DFT results

compound & space group & system & theory & result \\
\hline
cubic Mg$_3$CuO$_4$ & Pm$\bar{3}$m & neutral Cu vacancy, periodic cell with 32 atoms & AM05 & mean density of states in a window of roughly ±0.4 eV centred on E$_F$ 0.162 states/eV per atom \\
(11$\bar{2}$0)-oriented rhombohedral InBP$_2$ surface & R3m & film 5.5 angstroms in thickness & PBE & surface energy γ 0.06 J/m^2 \\
rhombohedral La$_4$Ti$_3$O$_{12}$ & R$\bar{3}$ & neutral interstitial H atom, periodic cell with 38 atoms & PBE & largest host-atom relaxation distance 0.233 Å \\
trigonal MoSeTe & P$\bar{3}$m1 & ultrathin sheet, 2 layers thick & LDA & orientationally averaged effective hole mass (harmonic average) 0.731 mₑ \\